DFT results

## CdHg₂Zn₂Se₅ (100) surface (space group No. 44), 8.3 Å film
LDA results
ionization energy: 5.5 eV

## Cd2HgZn2S5 (space group Cm)
HSEsol results
calculated minimum direct energy gap: 1.826 eV

## Fr₂Se₃ (110) surface (space group No. 36), 6.5 Å film
HSE06 results
E_surf: 0.1 J/m²

## Cs₂BaSn₂S₄ (010) surface (space group No. 12), 8.3 Å film
PBEsol results
E_surf: 0.3 J/m²

## zinc fluorotitanate (space group No. 163)
GW (G₀W₀@HSE06) results
calculated largest E_g near the Fermi energy: 9.270 eV
calculated highest occupied to lowest unoccupied eigenvalue gap: 9.270 eV

## Ti₆BSb₂ (space group No. 189)
HSE06 results
electronic density of states near the Fermi level (within about 0.4 eV): 0.313 states/eV per atom

## Mg₅HfAg₄ (space group No. 123), neutral Ag vacancy (12-fold site), 40-atom cell
PBEsol results
electronic density of states near the Fermi level (within about 0.4 eV): 0.467 states/eV per atom

## strontium hexafluorogermanate (110) surface (space group No. 225), 8.9 Å film
r²SCAN+rVV10 results
E_surf: 0.6 J/m²

## Hf₅Zn (space group No. 123)
PBEsol results
electronic density of states near the Fermi level (within about 0.4 eV): 1.097 states/eV per atom

## Ti2NiPd5 (space group I4/mmm)
PBEsol+DMFT results
calculated VBM–CBM gap: 0.0 eV

## Sr₄CaS₅ (space group No. 139), neutral H at an interstitial site, 30-atom cell, from the pure elements
HSE06 results
defect formation energy: 2.1 eV

## SrCaGa₂, (010) thin film, about 8 Å thick (on the ordered crystal's own axes)
r²SCAN results
calculated VBM–CBM gap: 0.0 eV

## Ti₂W₂CN (space group No. 119)
PET-OMAD-S (machine-learned potential) results
lowest q = 0 optical phonon frequency ν_opt (minus sign if imaginary): 127.7 1/cm

## Pt₃Cu (101̄0) surface (space group No. 166), 5.5 Å film
N12 results
work function Φ: 5.1 eV

## CrMoRu₆Al₄ (space group No. 38)
r²SCAN results
formation enthalpy: -0.6 eV per atom

## wurtzite AlN (space group P63mc), Pt substituting for Al, 1 in 36
PBEsol results
M_tot per cell: 3 μ_B
maximum spin magnetic moment on a single atom: 1.058 μ_B